compound  space group  system  theory  remark  d_min(Pt–O), q = +4 [Å]
alpha-Ga2O3  R-3c  interstitial Pt  hybrid DFT (HSE06)  the guest may have taken a host atom's site  1.95